Calculated properties

Crystal	Space group	Case	Functional	Average distance from each atom to its closest neighbor [angstrom]	⟨d_NN⟩ (Ag site, 6-fold coordination) [angstrom]
AgSbO2	C2/c	on the lattice of NaSbO2	DFT-r2SCAN	2.066	2.596